Simulation summary

Compound  System  Theory  Remark  Theoretical min. direct gap [eV]
InTe  2D sheet, two layers, turned 180°, Te over In  HSE03  -  1.556
SnS2  sheet, two layers, turned 180°, S over S  HSE06@PBE  -  2.529
Bi2Te2Se  2D sheet, two layers, parallel, Te over Bi  DFT-HSE06  -  1.044
SnSb2Te4  sheet  DFT (LDA)  -  0.764
PtSeTe  2D sheet, two layers, turned 180°, Te over Se  LDA (VWN)  -  0.611
WSSe  sheet  DFT-PBE  -  1.827
ZrS2  2D sheet, two layers, turned 180°, S over S  DFT-HSE06  -  2.501
MoSTe  2D sheet, two layers, parallel, Te over a hollow  PBE+D3(BJ)-ATM  doubtful: the gap is so narrow that the bands may be crossed or inverted  0.434
MoSeTe  sheet, two layers, parallel, Se over a hollow  DFT-HSE06  -  1.194
MoTe2  sheet, two layers, turned 180°, Te over Te  DFT (LDA)  -  1.248
Bi2S3  2D sheet  SCAN  -  1.700
ScSbTe3  sheet  DFT-HSE06  -  1.414